HSE06 hybrid DFT gives trigonal ordered Zr0.5Ti0.5S2 in P-3m1, no. 164 a computed largest energy gap near the Fermi level of 0.758 eV and a computed electronic gap between occupied and empty levels of 0.758 eV. GGA-PBE gives monoclinic PdNiSi2 in P21/m, no. 11 a bulk modulus K of 159 GPa. WC predicts that the (010) surface plane of cotunnite (lead chloride) (9.0 Å thick film) has an E_vac − E_VBM of 7.12 eV. DFT-LDA predicts that Sc2Ge2S5 in P-3m1 has a formation energy from the elements of -1.30 eV/atom. GGA-PBE predicts that the (11-20) surface of HgTiN2 in P3m1 (3.4 Å film) has a mean nearest-neighbour (NN) spacing of 1.874 Å, a distance between the top and bottom atomic planes of the slab of 1.739 Å and a minimum distance between any two atoms of 1.759 Å. SevenNet-0+D3(BJ) (machine-learned potential) predicts that the (11-20) surface plane of rhombohedral CdInAlO4 in R3m, no. 160 (8.4 Å thick film) has an E_surf of 1.00 J m-2. r2SCAN meta-GGA predicts that triclinic ordered Al0.375In0.125Ga0.5Sb in P1, no. 1 (remark: doubtful: it includes the strain energy of another functional's geometry) has a formation energy from the elements of -0.22 eV/atom. r2SCAN+rVV10 predicts that a sheet of BiSb3SeTe5 in Cm (1 layer) (remark: doubtful: it includes the strain energy of another functional's geometry) has a formation energy from the elements of -0.14 eV/atom. r2SCAN meta-GGA gives the (110) surface plane of tetragonal TaTiC2 in P4/mmm, no. 123 (8.8 Å thick film) a work function φ of 3.81 eV. vdW-DF-cx gives a neutral silicon-on-germanium antisite defect in monoclinic Pt3NiGeSi3 in Pm, no. 6 (32-atom simulation cell) a DOS within ~0.4 eV of EF of 0.294 states/eV per atom. GGA-PBE predicts that the (001) surface of Cu2NiSn in Cmcm (4.3 Å film) has a mean nearest-neighbour (NN) spacing of 2.541 Å, a distance between the top and bottom atomic planes of the slab of 2.735 Å and a minimum distance between any two atoms of 2.508 Å. GGA-PBE predicts that w-BN in P63mc has a unit cell dimension a of 2.555 Å, a cell parameter along the c axis of 4.225 Å, a theoretical density of 3.452 g cm⁻³, a mean nearest-neighbour (NN) spacing of 1.567 Å and an average distance between N and its 4 nearest neighbours of 1.571 Å. In experiments on it, a = 2.55, c = 4.213 Å (w-BN, 298 K, X-ray structural analysis) and the density is 3.49 g/cm³ (w-BN, wurtzite-like). GGA-PBE predicts that the (0001) surface of Fe4CoNi2 in R-3m (5.7 Å film) has a net magnetization of 2.13 Bohr magnetons per atom. GGA-PBEsol gives an antimony substitutional on tin in shandite Co3InSnS2 (substituted fraction x = 1/4) a ΔE_sub of 0.35 eV. GGA-PBEsol predicts that HfO2 in Pca21 has a computed band gap Eg of 4.34 eV. In experiments on HfO2 (monoclinic, P21/c), the band gap is 5.7 eV. PBE+D3 predicts that a neutral zinc monovacancy in rhombohedral ordered Cd0.5Zn0.5O in R3m, no. 160 (vs. pure elements, 28 atoms/cell) (remark: doubtful: it includes the strain energy of another functional's geometry) has a formation energy E_f of 5.59 eV. HSE06@PBE predicts that orthorhombic ordered In0.125Ga0.125Al0.75As in Imm2, no. 44 has a computed band gap Eg of 1.77 eV. GGA-PBE gives the (100) surface plane of orthorhombic ordered Ga0.6Al0.4As in Imm2, no. 44 (4.1 Å thick film) a mean nearest-neighbour (NN) spacing of 2.429 Å, a distance between the top and bottom atomic planes of the slab of 2.558 Å and a minimum distance between any two atoms of 2.423 Å. SevenNet-l3i5 (machine-learned potential) gives a neutral ruthenium monovacancy in cubic RuNiAl2 in Fm-3m, no. 225 (vs. pure elements, 32 atoms/cell) a formation energy E_f of 0.94 eV. r2SCAN meta-GGA gives hexagonal W3AlC2 in P63/mmc, no. 194 (remark: doubtful: it includes the strain energy of another functional's geometry) a formation energy from the elements of 0.12 eV/atom. SevenNet-l3i5+D3(BJ) (machine-learned potential) predicts that monoclinic ordered BiSbSe1.5Te1.5 in Cm, no. 8 has a formation energy from the elements of -0.27 eV/atom. PET-OMAD-S (machine-learned potential) gives the (100) surface of Sc3In2N5 in C2/m (18.6 Å film) an E_surf of 2.84 J m-2. GGA-PBE gives Sn2Ge2SSe3 in Pm a me* of 0.21 mₑ. GGA-PBE gives the (100) surface of orthorhombic PtSi in Pnma (8.5 Å film) a work function φ of 4.90 eV. Experiment gives PtSi (Pnma) a work function of 5.4 eV (300 K).